Computed values

[optB88-vdW//rev-vdW-DF2] elementary step MoO2Br2* → MoO2Br* + Br* on Br-covered Mo(321) with 6.3 preadsorbed Br atoms per nm², 1.11 nm² surface supercell (remark: the same calculation in rev-vdW-DF2 missed its lab check on clean surfaces' barriers; the layer rearranges into a higher form than its reference, and a lower one may exist; the saddle has no imaginary mode on a rigid slab): activation barrier from the adsorbed reactant = 0.38 eV